Formula  Symmetry  System  Functional  Result
Nb₇Cu₆  R-3m  -  SevenNet-0 (machine-learned potential)  frequency of the lowest Γ-point optical mode (negative values denote imaginary frequencies) 63.54 cm-1
TiVGe₄  F222  -0.8% uniaxial strain along [100]  PET-MAD-S 1.6 (machine-learned potential)  strain energy 0.482 meV/atom; applied uniaxial stress (σ > 0 for tension) -1.314 GPa
Fe₃Co₂O₅  R-3m  -  PBEsol  volume 9.4 Å³/atom
hexagonal CdS  -  +6.75% shear strain between [11-20] and [0001]  MACE-MPA-0+D3(BJ) (machine-learned potential)  strain energy 3.706 meV/atom; τ 0.713 GPa